Within r²SCAN + Landauer transport, hcp Ru(0001) / Ti-terminated rocksalt TiN(111) (7 atomic planes) / hcp Ru(0001) (bottom-to-top order, 9:7:9 commensurate interface supercell (surface cells per layer), max. strain 1.6%, layer-to-layer twist of close-packed rows 19°, then 19°) (remark: this method missed its lab check on sharp joins of pure metals; an idealized interface) is found to have an AR of 2.08 fΩ m², an average reflection probability R of 78.0 % and a Landauer conductance per unit cross-sectional area of 0.3751 ×10¹⁵ S/m².
Within DFT-HSE06, interstitial Ni in CaF2 in Fm-3m (remark: a lower state may be missing; less sure for a partly filled d or f shell; the carriers may be the host's own; a charge may not be stable; the host's gap may be too narrow; this method missed its lab check) is found to have a charge-state transition level (+3/+2) referenced to the VBM of 0.53 eV and a charge-state transition level (+3/+2) under the CBM of 8.91 eV.